Formula	Symmetry	Method	Result
orthorhombic C12H12NaO12Yb	No. 20	r2SCAN+rVV10	electron density-of-states effective mass 20 mₑ; effective density of states for electrons at T = 300 K 2.2e+21 cm^-3; energy separation to the next conduction band of the same spin 0.00 eV; energy separation to the opposite-spin conduction band minimum 2.43 eV; effective mass (holes) 3.0 mₑ; in-plane mh* 2.0 mₑ
trigonal CsTmMo2O8	No. 164	DFT-r2SCAN	electron density-of-states effective mass 2.6 mₑ; effective density of states for electrons at T = 300 K 1e+20 cm^-3; energy separation to the next conduction band 0.00 eV; effective mass (holes) 4.3 mₑ; hole density-of-states effective mass 12 mₑ; valence band effective density of states Nv at 300 K 1.1e+21 cm^-3